Within GGA-PBEsol, the (010) facet of monoclinic RuBiAs (#14) (9.7 Å thin film) is found to have a surface formation energy of 1.05 J m⁻².
The (11-20) facet of trigonal La2Pt3PdSn2 (#156) (9.2 Å thin film) was studied in AM05 (remark: doubtful: it includes the strain energy of another functional's geometry), where its surface formation energy equals 1.22 J m⁻².
The (110) facet of cubic VCrFeSi (#216) (8.0 Å thin film) was studied in SevenNet-0 (machine-learned potential), where its surface formation energy equals 2.05 J m⁻².
Within EAM (force field), the (001) facet of tetragonal Ti2Fe (#139) (9.4 Å thin film) is found to have a surface formation energy of 1.68 J m⁻².
The (100) facet of tetragonal Ca2AsH (#129) (10.9 Å thin film) was studied in r²SCAN, where its surface formation energy equals 0.66 J m⁻².
Within HISS, the (100) facet of orthorhombic LaSeCl (#62) (11.3 Å thin film) (remark: doubtful: it includes the strain energy of another functional's geometry) is found to have a surface formation energy of 0.72 J m⁻².
The (100) surface of MgZn2Te3 (I-4m2) (6.5 Å film) was studied in r2SCAN+D4, where its surface formation energy equals 0.44 J m⁻².
The (100) surface of MgMnSi (P4/nmm) (9.5 Å film) was studied in HSE06 (remark: doubtful: it includes the strain energy of another functional's geometry), where its surface formation energy equals 1.20 J m⁻².
Within r²SCAN, the (001) facet of monoclinic GeO2 (#12) (6.0 Å thin film) is found to have a surface formation energy of 0.69 J m⁻².
The (10-10) surface of SrMgPd2 (R-3m) (7.8 Å film) was studied in PET-MAD-S 1.6 (machine-learned potential), where its surface formation energy equals 1.03 J m⁻².
The (11-20) facet of hexagonal BaCuBi (#187) (4.6 Å thin film) was studied in HISS (remark: doubtful: it includes the strain energy of another functional's geometry), where its surface formation energy equals 0.60 J m⁻².
Within r²SCAN, the (110) surface of Cu2HgSiS2Se2 (Fmm2) (11.1 Å film) is found to have a surface formation energy of 0.54 J m⁻².
The (110) facet of tetragonal Zr3Ti2Ag (#123) (8.7 Å thin film) was studied in vdW-DF2 (remark: doubtful: it includes the strain energy of another functional's geometry), where its surface formation energy equals 1.32 J m⁻².
The (100) facet of tetragonal CaRh2Si2 (#139) (6.1 Å thin film) was studied in r²SCAN, where its surface formation energy equals 1.79 J m⁻².
The (100) facet of monoclinic Ti3Pd7 (#12) (6.9 Å thin film) was studied in MEAM (force field), where its surface formation energy equals 2.56 J m⁻².
The (001) facet of monoclinic Y3Au2Ge4 (#12) (16.0 Å thin film) was studied in GGA-PBEsol, where its surface formation energy equals 1.02 J m⁻².
The (110) surface of LiAlO2 (I41/amd) (8.2 Å film) was studied in rigid-ion Morse (force field), where its surface formation energy equals 2.44 J m⁻².
The (010) facet of orthorhombic Pd6Cu5Ge (#65) (12.6 Å thin film) was studied in BEEF-vdW (remark: doubtful: it includes the strain energy of another functional's geometry), where its surface formation energy equals 1.34 J m⁻².
The (001) surface of TiNb10 (C2/m) (6.2 Å film) was studied in r2SCAN+D3(BJ)-ATM, where its surface formation energy equals 2.81 J m⁻².
Within HSE06, the (100) facet of tetragonal Mg2CdZnO4 (#121) (11.8 Å thin film) (remark: doubtful: it includes the strain energy of another functional's geometry) is found to have a surface formation energy of 2.52 J m⁻².
Within PET-MAD-S 1.6 (machine-learned potential), the (110) facet of cubic Fr2Se (#225) (8.9 Å thin film) is found to have a surface formation energy of 0.18 J m⁻².
Within HSE06, the (110) facet of orthorhombic AgBiSF2 (#63) (11.0 Å thin film) (remark: doubtful: the cells may differ in a second way, such as a distortion that only some of them made, so their differences needn't come from the stated change) is found to have a surface formation energy of 0.13 J m⁻².
The (010) facet of monoclinic Sr2AuIn3 (#8) (9.7 Å thin film) was studied in GGA-PBEsol, where its surface formation energy equals 0.79 J m⁻².
The (010) facet of orthorhombic ScNbP (#62) (3.5 Å thin film) was studied in GGA-PBEsol, where its surface formation energy equals 2.07 J m⁻².
Within HSE06, the (0001) facet of rhombohedral Mg2Sc2Ag3 (#166) (7.1 Å thin film) (remark: doubtful: it includes the strain energy of another functional's geometry) is found to have a surface formation energy of 0.72 J m⁻².
The (100) facet of tetragonal Cs2CuAuI6 (#139) (16.1 Å thin film) was studied in GGA-PBEsol, where its surface formation energy equals 0.10 J m⁻².
The (110) facet of tetragonal V8Al (#139) (6.3 Å thin film) was studied in r²SCAN, where its surface formation energy equals 2.97 J m⁻².
The (001) surface of TiNi4P2 (P42/mnm) (3.5 Å film) was studied in SOGGA (remark: doubtful: it includes the strain energy of another functional's geometry), where its surface formation energy equals 2.29 J m⁻².
Within r²SCAN, the (010) facet of monoclinic Pb3Sn2S2Te3 (#8) (4.4 Å thin film) (remark: doubtful: it includes the strain energy of another functional's geometry) is found to have a surface formation energy of 0.17 J m⁻².
The (001) facet of orthorhombic TlCO2H (#52) (5.8 Å thin film) was studied in HSE06, where its surface formation energy equals 0.18 J m⁻².
The (110) facet of monoclinic La2PdZn (#11) (10.6 Å thin film) was studied in r²SCAN, where its surface formation energy equals 1.06 J m⁻².
The (10-11) surface of YAlSi2 (P-3m1) (16.9 Å film) was studied in vdW-DF2 (remark: doubtful: it includes the strain energy of another functional's geometry), where its surface formation energy equals 1.01 J m⁻².